First-principles data

formula  system  functional  remark  binding energy E_b of the hafnium 4f7/2 level with respect to the vacuum level of the surface without adsorbates (calibrated to one measured line) [eV]
hydroxylated monoclinic HfO2(-111), with 2.3 terminal OH and 2.3 bridging OH per nm²  surface Hf atom (bonded to 6 O, and to O of the adsorbate; 1.5 Å below the adsorbate-free surface's top heavy atom) beside intact adsorbed AlMe2(OiPr), coverage 0.76 per nm²  PBEsol ΔSCF on r2SCAN+rVV10 geometries  its lab check passed, but had no case like this; its calibration, in a metal, may not carry over; less sure for a transition metal in a compound  21.10